VAl3 (vanadium trialuminide) in No. 139, D0₂₂, uniaxial tension along [100], other stresses relaxed by PBEsol -> true tensile stress σ at ε = 1% 1.91 GPa, true tensile stress σ at ε = 2.5% 4.73 GPa, true tensile stress σ at ε = 5% 9.23 GPa, true tensile stress σ at ε = 7.5% 13.3 GPa, true tensile stress σ at ε = 10% 16.5 GPa, true tensile stress σ at ε = 12.5% 18.3 GPa
monoclinic hafnium oxide in No. 14, N-for-O substitution next to a N-for-O substitution (N_O–N_O), on O bonded to 3 Hf at 2.08 Å on average and O bonded to 3 Hf at 2.08 Å on average, magnetization 1 μB per cell at charge +1 and 0 μB per cell at charge 0 by HSE06 (remark: it has rearranged away from the named sites; one charge is never the lowest (negative U)) -> mass-weighted displacement ΔQ between charge states +1 and 0 4.72 amu^½ Å, largest single-atom relaxation between charge states +1 and 0 0.43 angstrom
zinc-blende indium phosphide in No. 216, O-for-P substitution next to interstitial H (O_P–H_i), defect charge +1, electron spin 1/2, point symmetry close to C_3v by HSE06 (remark: this charge is never the stable one) -> total spin-up minus spin-down population of the H atoms 0.26 electrons, total spin-up minus spin-down population of the In atoms 0.38 electrons, total spin-up minus spin-down population of the O atoms 0.06 electrons, total spin-up minus spin-down population of the P atoms 0.31 electrons
the reactant complex of the gas-phase protolysis Ta(CH3O)2(OH)3 + H2O → Ta(CH3O)(OH)4 + CH3OH, singlet by ωB97X-D3(BJ) -> separation of the hydrogen and oxygen atoms between which the reaction forms a bond 2.91 angstrom, MBO(H–O) for the bond formed during the reaction 0.00